Calculated properties

A Ga atom (neighbours O at 1.81, 1.82 and 1.87 Å; nearest metal In at 2.81 Å; 1.85 Å from the defect) with the most spin in its sphere at an O vacancy (charge +1; the missing O was bonded to 2 In and 1 Ga; nearest metals Ga at 1.8 Å, In at 2.1 Å, Zn at 3.3 Å, In at 3.5 Å and In at 3.7 Å) in amorphous InGaZnO4 of low density (4.75 g/cm³) was studied in LAK on r²SCAN geometries (remark: a learned potential made the glass; this form is never the stable one in HSE06), where its s-channel spin population in the atom's projector augmented-wave sphere equals 0.053 electrons, its on-site p spin magnetisation within the PAW radius equals 0.074 electrons and its nd↑ − nd↓ in the atom's PAW sphere equals 0.012 electrons.